Calculated properties

Within DFT-HSE06, LaTaO4 (I41/a) is found to have a computed band gap E$_{g}$ of 6.35 eV.

In2AlSb3 (I4/mmm) (-3% uniaxial strain along [110]) was studied in DFT-HSE06, where its computed band gap E$_{g}$ equals 0.00 eV.